First-principles data

| formula | system | theory | effective CN of Ta | mean bond distance of Ta to its bonded neighbours [angstrom] | effective CN of Zr | mean bond distance of Zr to its bonded neighbours [angstrom] | effective CN of Ca | mean bond distance of Ca to its bonded neighbours [angstrom] |
|---|---|---|---|---|---|---|---|---|
| Ca/Ta-codoped ZrO2 in the antipolar Pbca phase, 6.25 cation% Ca and 12.5 cation% Ta | stress-free, Zr26Ta4Ca2O64 SQS supercell, one configuration | r²SCAN+rVV10 | 6.6 | 2.046 | 6.7 | 2.146 | 6.8 | 2.300 |